First-principles data

r2SCAN run on Mg2PdAg [Fm-3m] finished: rigidity modulus = 33 GPa, E = 88 GPa
r2SCAN run on Ni2(AsO4)Cl [I41/amd] finished: rigidity modulus = 55 GPa, E = 144 GPa
r2SCAN run on LuHf3Be4Ge4 [Fmm2] finished: rigidity modulus = 109 GPa, E = 257 GPa
r²SCAN+rVV10 run on MoO3 [Pmc21] finished: rigidity modulus = 46 GPa, E = 121 GPa
r²SCAN+rVV10 run on Sc2TcCu [Fm-3m] finished: rigidity modulus = 55 GPa, E = 143 GPa
r²SCAN+U+rVV10 run on Rb2CuScCl6 [Fm-3m] finished: rigidity modulus = 14 GPa, E = 38 GPa
r²SCAN+U run on NiMnCr2O6 [R3] finished: rigidity modulus = 120 GPa, E = 306 GPa
r2SCAN run on Sr2Ga2O5 [Ima2] finished: rigidity modulus = 58 GPa, E = 151 GPa
r2SCAN run on BeCdSi2P4 [I-4] finished: rigidity modulus = 56 GPa, E = 139 GPa
r2SCAN run on Nb3B4Se [P-6m2] finished: rigidity modulus = 144 GPa, E = 359 GPa
r2SCAN run on MoRe5B2 [Amm2] finished: rigidity modulus = 176 GPa, E = 456 GPa
r2SCAN run on PbNd3Sn3TaO14 [P3121] finished: rigidity modulus = 89 GPa, E = 229 GPa